TaNb₂Ru (space group #216)
functional: HSE06
remark: doubtful: it includes the strain energy of another functional's geometry
formation energy: -0.32 eV/atom

ScGa₂AlN₄ (space group #25)
functional: RPA@r²SCAN
formation energy: -1.07 eV/atom

Sr₃Sc₂O₆ (space group #139)
functional: r²SCAN+D3(BJ)-ATM
remark: doubtful: it includes the strain energy of another functional's geometry
formation energy: -3.43 eV/atom

AlB2-type YB₂
functional: PET-OMat-S (machine-learned potential)
formation energy: -0.57 eV/atom

Mg₄Pd₃AuAl₂ (space group #5)
functional: MACE-MPA-0 (machine-learned potential)
formation energy: -0.62 eV/atom

V₃In (space group #223)
functional: AM05
formation energy: 0.13 eV/atom

MgZn₄HgO₆ (space group #5)
functional: r²SCAN
formation energy: -1.49 eV/atom

B3PSb2 (space group P3m1)
functional: r²SCAN
formation energy: 0.20 eV/atom

CaMgLaAg (space group #216)
functional: r²SCAN
formation energy: -0.16 eV/atom

Sc₂RuZn₂ (space group #139)
functional: r²SCAN+SOC
formation energy: -0.47 eV/atom

RbCuAg2TeSe (space group Cm)
functional: MACE-MPA-0 (machine-learned potential)
formation energy: -0.39 eV/atom

MgCd₄S₂Te₃ (space group #160)
functional: PET-MAD-S 1.6 (machine-learned potential)
formation energy: -0.75 eV/atom